r²SCAN gives Ti2FeIrSb2 in R3m an unscreened plasma energy of the conduction electrons of 1.62 eV, an energy of the lowest plasmon mode of 16.56 eV, a total solar absorptance of an opaque surface of 56 %, a VLT (10 nm film) of 23 %, a spectral extent of optical hyperbolicity of 0.00 eV and an average interband contribution to Im(ε) in the 800–2500 nm range of 7.3.
r2SCAN+U predicts that O₂₄P₆Ti₅V in P1, triclinic has an enthalpy of formation of -2.78 eV atom⁻¹.
r2SCAN shifted to the HSE06 gap gives BiTiTeO6 in P-31c a refractive index for 589 nm light polarised normal to the c axis of 1.60 and an index of refraction for c-polarized light (589 nm) of 2.35.
r²SCAN predicts that NiSc₅Zn₄ in P4/mmm, tetragonal has a per-atom electron population of the occupied Sc(3d) states of 2.1, an occupied Sc 3d band centre relative to EF of -1.68 eV, a per-atom electron population of the occupied Ni(3d) states of 8.9, an occupied Ni 3d band centre relative to EF of -2.05 eV, a per-atom electron population of the occupied Zn(3d) states of 9.9 and an occupied Zn 3d band centre relative to EF of -7.26 eV.
r2SCAN+rVV10 gives As₄In₂Sr₃ in C2/c, monoclinic an average Bader volume per Sr atom of 20.7 Å^3, an average Bader volume per In atom of 22.3 Å^3 and an average Bader volume per As atom of 38.4 Å^3.
r²SCAN predicts that GaPt₆V in P4/mmm, tetragonal has a plasma energy ħω_p of 3.59 eV, an RMS Fermi velocity of 3.44 ×10⁵ m/s, an electrical resistivity times electron MFP of 14.3 ×10⁻¹⁶ Ω m², an ωp,min of 2.76 eV, a Drude plasma energy (maximum over directions) of 3.94 eV and a product of resistivity and electron mean free path along the most favourable axis of 12.3 ×10⁻¹⁶ Ω m².
r²SCAN gives AgCu₂La₅ in I4/mcm, tetragonal a bulk resistivity times mean free path along the axis where the product is largest of 32.1 ×10⁻¹⁶ Ω m² and a transport spin polarization Pt of -10 %.
r²SCAN gives AuGeSr₂ in P4/mmm, tetragonal an imaginary part of the interband dielectric function at 0.5 eV of 20, an imaginary part of the interband dielectric function at 0.75 eV of 32, an imaginary part of the interband dielectric function at 1 eV of 31, an imaginary part of the interband dielectric function at 1.25 eV of 27, an imaginary part of the interband dielectric function at 1.5 eV of 22 and an imaginary part of the interband dielectric function at 2 eV of 9.1.
r²SCAN gives Pd2CuBi in Fm-3m an unscreened plasma energy of the conduction electrons of 6.09 eV, an energy of the lowest plasmon mode of 11.82 eV, a total solar absorptance of an opaque surface of 40 %, a VLT (10 nm film) of 29 % and an average interband contribution to Im(ε) in the 800–2500 nm range of 24.
r2SCAN+rVV10 gives Cu₂Te₄W in I4̄2m, tetragonal an E_hull of 34 meV per atom, an E_coh of 3.87 eV atom⁻¹, a calculated density of 7.01 g/cc and a formation energy with SOC of -0.047 eV atom⁻¹.
r2SCAN+U gives CaF₆LiMo in P4₂nm, tetragonal a mean atomic volume of 13.4 Å³ per atom.
r²SCAN predicts that B₂HfRh₅Sc₂ in P4/mbm, tetragonal has an absorption cross section per unit volume of a small sphere in water from 400 to 700 nm of 14 μm²/μm³ and an absorption cross section per unit volume of a small sphere in water from 700 to 1350 nm of 5.4 μm²/μm³.